Calculated properties

DFT-r2SCAN predicts that Sc16Ge11Bi (P-4, no. 81) has an energy of formation of -0.90 eV per atom.
DFT-r2SCAN gives nickel beryllide (Pm-3m, no. 221) a shear modulus of 70 GPa and a Young's modulus of 188 GPa. As measured, NiBe (Pm-3m) has a Young's modulus of 186 GPa (B2).
DFT-r2SCAN gives Hf4Fe4Ge7 (I4/mmm, no. 139) a bulk modulus of 140 GPa.
G₀W₀@r²SCAN (with r²SCAN's spin-orbit coupling added) predicts that Rb2Li4O3 (I4/mmm, no. 139) has a calculated least direct gap by G0W0 with spin-orbit coupling of 3.99 eV and a calculated excess of the least direct gap over the band gap by G0W0 with spin-orbit coupling of 0.00 eV.